HfSiC₂ (space group #26), (001) in-plane biaxial strain of -3.6%
functional: BLYP
energy difference ΔE with respect to the unstrained lattice: 28.44 meV per atom
avg. in-plane stress (+ = tension): -9.640 GPa